Calculated properties

Formula & Space group & Theory & Result \\
\hline
Ti6VBi2 & P-62m & r2SCAN meta-GGA & absolute value of eQV_zz/h at the bismuth nucleus 174 MHz; highest NQR transition frequency for Bi 29.1 MHz \\
TbMnInBr6 & P-31c & r2SCAN+U+rVV10 & absolute value of eQV_zz/h at the indium nucleus 8.98 MHz; highest NQR transition frequency for In 1.50 MHz; electric field gradient (EFG) Vzz at bromine nuclei -11.5 ×10²¹ V/m²; Br quadrupolar asymmetry parameter ηQ 0.40; absolute value of eQV_zz/h at the bromine nucleus 85.7 MHz; highest NQR transition frequency for Br 44.0 MHz \\